DFT results

Calculations on a dilute Se solute in eta2-CuAl [C2/m] with r2SCAN meta-GGA (remark: it replaces Al) yield a ΔH_sol at saturation of 2.82 eV and a ΔV of 6.8 Å³ per solute atom.
Calculations on O₆PdSe₂(001) [P2₁/c, #14] (O termination above Se) with r2SCAN meta-GGA yield a displacement of surface oxygen atoms away from the middle of the slab of -0.14 Å.
With HSE06 hybrid DFT, we obtain for the complex formed by In at the Hf position and C at the O position in m-HfO₂ (remark: the host may rearrange around C_O–In_Hf(+5)) a total magnetic moment in charge state +5 of 0 Bohr magnetons.
Calculations on Ba₃InP₃(101) [Pnma, #62] (Ba (out of Ba₂P) termination above BaP (out of Ba₂P) and P, from the bulk band edges) with HSE06 hybrid DFT yield an EA of 1.44 eV.
With r²SCAN with HSE06 band edges, we obtain for Sn on Sb's site in SrCuSbOSe2 [P21/m] (in the growth that favours it most) a formation energy (E_F = E_g/2) of 0.32 eV.
Calculations on Re at the Mo position in MoSSe [P-3m1, #164] (in the growth limit that most favours this defect) with r²SCAN+rVV10 with HSE06 band edges yield a formation energy at the VBM for charge state +1 of 0.13 eV, a formation energy at the VBM for charge state 0 of 1.00 eV and a formation energy at the VBM for charge state -1 of 2.27 eV.
Calculations on the (02-21) surface of Li(O2)4 [R-3m] (ending in 4 O over 4 O) with r2SCAN meta-GGA yield an E_vac − E_F of 5.22 eV.
With r2SCAN meta-GGA, we obtain for a dilute Rh solute in Se₄V₅ [C2/m, #12] (remark: it replaces Se) a ΔH_sol at saturation of 2.74 eV, a ΔV of -6.1 Å³ per solute atom and a solute magnetic moment of 0.4 Bohr magnetons.
Calculations on interstitial In in AgIn(SO4)2 [C2/m] with r²SCAN with HSE06 band edges (remark: further charges may be stable) yield a (3+/1+) CTL above the VBM of 1.17 eV and a (3+/1+) CTL below the CBM of 3.14 eV.
Calculations on the (01-12) surface of Ba2LaSbO6 [R-3] (ending in O over 2 Ba and, on the other side, ending in 2 O over LaSb) with r2SCAN meta-GGA yield an avg. surface energy γ_s of 0.97 J/m^2, a filled surface-state position with respect to the VB maximum of 0.37 eV, an unoccupied surface-state position below the conduction band edge of 1.76 eV and an average of the principal surface stresses (mean of both faces, tension positive) of 1.3 N/m.
Calculations on Bi on Y's site in YBiO3 [Pnma] (in the growth that favours it most) with r²SCAN with HSE06 band edges (remark: further charges may be stable) yield a formation energy (E_F = E_g/2) of 0.38 eV.
With HSE06 hybrid DFT, we obtain for C22H24Er2O16 [P-1] (remark: 4f levels left out) a theoretical band gap energy E_g of the free-standing monolayer of 5.08 eV.
With r2SCAN meta-GGA, we obtain for a neutral Sn-site vacancy in GeO₄Sn [I4₁md, #109] (under tin-rich conditions) a change in net magnetic moment of 0.0 Bohr magnetons.
With r²SCAN with HSE06 band edges, we obtain for Al at the Zn position in KP₃Zn₄ [R-3m, #166] (growth environment most conducive to this defect, lattice site 6c (0, 0, 0.41)) (remark: further charges may be stable) a formation energy at the VBM for charge state +1 of -0.29 eV and a formation energy at the VBM for charge state 0 of 0.90 eV.
Calculations on Al at the Si position in Se₂Si [I-42d, #122] (in the growth limit that most favours this defect) with r²SCAN+rVV10 with HSE06 band edges (remark: further charges may be stable) yield a formation energy (E_F = E_g/2) of -0.15 eV.
With r²SCAN with HSE06 band edges, we obtain for Sn on K's site in K4SnO4 [P-1] (site 2i at 0.22 0.46 0.12) (remark: further charges may be stable) a zero-phonon line (ZPL) for electron capture at q = +3 of 2.53 eV, a d_FC (electron capture, initial charge state +3) of 1.12 eV, a mean phonon energy ħω for electron capture at q = +3 of 29 meV, a lower bound to the Huang-Rhys S factor for electron capture at a centre in charge state +3 of 39.0, a classical barrier for electron capture by multiphonon emission at a center of charge +3 of 0.45 eV and an emission peak energy for radiative electron capture in charge state +3 of 1.41 eV.